Simulation summary

## CaScMgPt2 [I-4m2]
DFT (r2SCAN) results
bulk modulus: 87 GPa